Calculated properties

CoCu<sub>4</sub>Ge<sub>2</sub>S<sub>7</sub> (#5)
functional: DFT (r2SCAN)
mean Bader charge (Cu): 0.55 e
mean Bader charge (Co): 0.89 e
mean Bader charge (Ge): 1.32 e
mean Bader charge (S): -0.82 e